Computed values

crystal & space group & system & functional & result \\
\hline
(11-20) O3SiZn ilmenite surface & - & film 4.8 angstroms in thickness & HISS & electron affinity 3.08 eV \\
WMoRuPt & Pmmm & - & r2SCAN & volume 14.9 Å³ per atom \\